First-principles data

According to LC-ωPBE-D3(BJ)/SMD//B3LYP-D4, the aqueous cleavage of the Ge-O bond of Ge(OH)3-OH by HF with H3O⁺ (3 further explicit waters, etchant at 1 mol/L, its parts already together, associative path) (remark: this method missed its lab check) has a Gibbs free energy of the reactant complex relative to the separated reactants at 25 °C of 23.2 kJ mol⁻¹, a ΔG‡(TS1) relative to separated reactants (Ge–F formation + 2 H transfers, 25 °C) of 39.1 kJ mol⁻¹, a free energy of the adduct intermediate relative to the isolated reactants at 25 °C of 5.3 kJ mol⁻¹, a Gibbs energy of the Ge–O cleavage transition state (TS2) at 25 °C measured from the reactants at infinite separation of 24.6 kJ mol⁻¹ and a relative Gibbs energy of the post-reaction complex (25 °C, separated reactants as zero) of 11.8 kJ mol⁻¹.
At the CCSD(T)//ωB97X-D3(BJ) level, the gas-phase oxidative addition IrCl(CO)3 + CH3OH → IrH(CH3O)Cl(CO)3 (remark: the same calculation in ωB97M-V missed its lab check on activation energies; its basis overbinds saddles with such heavy atoms, so the barrier is probably too low) shows a ΔH‡ (298 K, singlet path, vs. separated reactants) of 161.3 kJ mol⁻¹.
At the DD-PBE0 on r2SCAN geometries level, an Ir atom added to borophosphosilicate glass (3 B : 2 P : 14 Si) (charge 0, mean over cells) (remark: not checked against measurements; the glass is a bond-switching model) shows a migration barrier over 10 Å from the lowest-energy site of 2.52 eV.
According to r2SCAN molecular dynamics, one impact of a neutral 50 eV Ar atom on Si(111), with one H on each top Si atom, after 5.2 exchanges per nm² of H for F (incident along the normal, aimed at a point 0.1 Å from the highest Si atom, on a line that passes 0.10 Å from H 1.5 Å above the top and 0.10 Å from Si at the top, slab at 0 K, at the moment of the greatest force on the projectile) (remark: one trajectory, not a mean) has a F_projectile of 28.0 eV/Å, a distance from the impinging particle to its closest hydrogen neighbor of 1.12 Å, a depth of the incident particle beneath the highest host atom (negative when above) of -2.04 Å and a projectile kinetic energy Ek of 34.65 eV.
At the r2SCAN+rVV10 level, an F atom (bonded to S; F-S 1.66 Å) of intact adsorbed SF4 on a-HfO2 with OH coverage of 6.7 nm⁻² (coverage 0.84 per nm²) (remark: one small patch, and a learned potential made the glass) shows a vertical position with respect to the top non-H surface atom prior to adsorption of -0.9 Å.
According to DFT (r2SCAN), the yttrium–vacancy complex (YAl–VN) in aluminum nitride (AlN) (in its lowest form at each charge) (remark: not checked against measurements) has a lowest diagonal component of the elastic dipole tensor in its principal axes, for charge state +1 and a Fermi level at the valence band edge (positive if it swells the crystal) of 8.5 eV, a P2 (principal elastic dipole components ordered P1 ≤ P2 ≤ P3, positive = expansive), q = +1, EF = E_VBM of 12.0 eV and a largest principal value of the elastic dipole tensor in charge state +1 with the Fermi level at the VBM (positive for lattice expansion) of 16.0 eV.
At the r2SCAN with half a core hole level, an O atom (neighbours Ga at 1.81 Å (which has 4 O), Zn at 1.90 Å (4 O), Zn at 1.98 Å (4 O)) in amorphous ternary oxide containing gallium and zinc in a mole ratio of 1 to 1 (defect-free, quenched sample 5, 1 eV broadening, energy scale calibrated to ZnO's measured peak) (remark: not checked against measurements; a learned potential made the glass) shows a X-ray absorption cross section at the single peak of the oxygen K edge of 1.33 Mb.
At the PBE0-D3(BJ)//ωB97X-D3(BJ) level, an intermediate in the gas-phase ligand-exchange reaction WHBr4 + BH3 → WH2Br3 + BH2Br (doublet, with both the old and the new bonds) (remark: not checked against measurements; strong spin-orbit coupling is left out) shows an enthalpy relative to the separated reactants at 298 K of -94.0 kJ mol⁻¹.